| compound | case | method | result |
|---|---|---|---|
| an intermediate of the gas-phase ligand exchange MoOF4 + AlH3 → MoH(O)F3 + AlH2F | singlet, with both the old and the new bonds | ωB97X-V | Mo-Al distance (additional bond between the two reactants) 3.04 Å; Mo-Al Mayer bond order (additional bond between the two reactants) 0.18; total Hirshfeld charge on the first reactant's atoms -0.06 e |
| exit-channel complex of the gas-phase MoOCl4 + AlH3 → MoH(O)Cl3 + AlH2Cl ligand exchange | singlet spin state | ωB97X-V | Mo-Al distance (additional bond between the two reactants) 3.10 Å; Mo-Al Mayer bond order (additional bond between the two reactants) 0.22; Mo-H distance (additional bond between the two reactants) 1.80 Å; Mo-H Mayer bond order (additional bond between the two reactants) 0.57; Cl-Al distance (additional bond between the two reactants) 2.22 Å; Cl-Al Mayer bond order (additional bond between the two reactants) 0.76 |